{"compound": "zirconium (Zr)", "space_group": "P6₃/mmc, hexagonal", "system": "interstitial O, P_O₂ = 1 bar, solid solution only, compounds not considered", "method": "DFT-r2SCAN", "remark": "this method missed its lab check on heats of solution; beyond the dilute limit, so only a formal value", "base-10 logarithm of the solid solubility of oxygen at 100 °C in atoms per matrix atom": 76.7, "base-10 logarithm of the solid solubility of oxygen at 400 °C in atoms per matrix atom": 40.5, "base-10 logarithm of the solid solubility of oxygen at 800 °C in atoms per matrix atom": 23.8}
{"compound": "niobium trialuminide (NbAl₃)", "space_group": "I4/mmm, tetragonal", "system": "interstitial O, H₂O and H₂ partial pressures of 1 bar each, compound formation neglected", "method": "r2SCAN+rVV10 on rescaled r2SCAN geometries", "remark": "not checked against measurements", "base-10 logarithm of the solid solubility of oxygen at 100 °C in atoms per matrix atom": -10.4, "base-10 logarithm of the solid solubility of oxygen at 400 °C in atoms per matrix atom": -6.6, "base-10 logarithm of the solid solubility of oxygen at 800 °C in atoms per matrix atom": -4.7}
{"compound": "tungsten (W)", "space_group": "Pm-3n, cubic", "system": "interstitial O, H₂O and H₂ partial pressures of 1 bar each, compound formation neglected", "method": "DFT-r2SCAN", "remark": "this method missed its lab check on heats of solution", "base-10 logarithm of the solid solubility of oxygen at 100 °C in atoms per matrix atom": -28.8, "base-10 logarithm of the solid solubility of oxygen at 400 °C in atoms per matrix atom": -17.1, "base-10 logarithm of the solid solubility of oxygen at 800 °C in atoms per matrix atom": -11.4}
{"compound": "tantalum (Ta)", "space_group": "Im-3m, cubic", "system": "O bound to a monovacancy, equilibrium vacancies, 1 bar H₂O + 1 bar H₂, compound formation excluded", "method": "DFT-r2SCAN", "remark": "not checked against measurements", "base-10 logarithm of the solid solubility of oxygen at 100 °C in atoms per matrix atom": -5.8, "base-10 logarithm of the solid solubility of oxygen at 400 °C in atoms per matrix atom": -3.8, "base-10 logarithm of the solid solubility of oxygen at 800 °C in atoms per matrix atom": -2.7}
{"compound": "cobalt monosilicide (CoSi)", "space_group": "P2₁3, cubic", "system": "interstitial O, H₂O and H₂ partial pressures of 1 bar each, compound formation neglected", "method": "r2SCAN+rVV10 on rescaled r2SCAN geometries", "remark": "not checked against measurements", "base-10 logarithm of the solid solubility of oxygen at 100 °C in atoms per matrix atom": -49.2, "base-10 logarithm of the solid solubility of oxygen at 400 °C in atoms per matrix atom": -28.3, "base-10 logarithm of the solid solubility of oxygen at 800 °C in atoms per matrix atom": -18.5}
{"compound": "ditantalum nitride (Ta₂N)", "space_group": "P-31m, trigonal", "system": "interstitial O, P_O₂ = 1 bar, solid solution only, compounds not considered", "method": "PBEsol on rescaled r2SCAN geometries", "remark": "not checked against measurements; beyond the dilute limit, so only a formal value", "base-10 logarithm of the solid solubility of oxygen at 100 °C in atoms per matrix atom": 18.8, "base-10 logarithm of the solid solubility of oxygen at 400 °C in atoms per matrix atom": 8.1, "base-10 logarithm of the solid solubility of oxygen at 800 °C in atoms per matrix atom": 3.2}
{"compound": "hafnium (Hf)", "space_group": "P6₃/mmc, hexagonal", "system": "O bound to a monovacancy, equilibrium vacancies, 1 bar H₂O + 1 bar H₂, compound formation excluded", "method": "PBEsol on rescaled r2SCAN geometries", "remark": "not checked against measurements; a site further from the vacancy may bind it more; beyond the dilute limit, so only a formal value", "base-10 logarithm of the solid solubility of oxygen at 100 °C in atoms per matrix atom": 11.3, "base-10 logarithm of the solid solubility of oxygen at 400 °C in atoms per matrix atom": 5.7, "base-10 logarithm of the solid solubility of oxygen at 800 °C in atoms per matrix atom": 3.3}
{"compound": "Ru₂Al₃", "space_group": "I4/mmm, tetragonal", "system": "interstitial O, H₂O and H₂ partial pressures of 1 bar each, compound formation neglected", "method": "r2SCAN+rVV10 on rescaled r2SCAN geometries", "remark": "not checked against measurements", "base-10 logarithm of the solid solubility of oxygen at 100 °C in atoms per matrix atom": -16.1, "base-10 logarithm of the solid solubility of oxygen at 400 °C in atoms per matrix atom": -9.8, "base-10 logarithm of the solid solubility of oxygen at 800 °C in atoms per matrix atom": -6.7}
{"compound": "trimolybdenum silicide (Mo₃Si)", "space_group": "Pm-3n, cubic", "system": "interstitial O, H₂O and H₂ partial pressures of 1 bar each, compound formation neglected", "method": "DFT-r2SCAN", "remark": "not checked against measurements", "base-10 logarithm of the solid solubility of oxygen at 100 °C in atoms per matrix atom": -41.1, "base-10 logarithm of the solid solubility of oxygen at 400 °C in atoms per matrix atom": -23.6, "base-10 logarithm of the solid solubility of oxygen at 800 °C in atoms per matrix atom": -15.3}
{"compound": "niobium (Nb)", "space_group": "Im-3m, cubic", "system": "interstitial O, P_O₂ = 1 bar, solid solution only, compounds not considered", "method": "RPBE on rescaled r2SCAN geometries", "remark": "the same calculation in r2SCAN missed its lab check on heats of solution; beyond the dilute limit, so only a formal value", "base-10 logarithm of the solid solubility of oxygen at 100 °C in atoms per matrix atom": 41.5, "base-10 logarithm of the solid solubility of oxygen at 400 °C in atoms per matrix atom": 21.2, "base-10 logarithm of the solid solubility of oxygen at 800 °C in atoms per matrix atom": 11.8}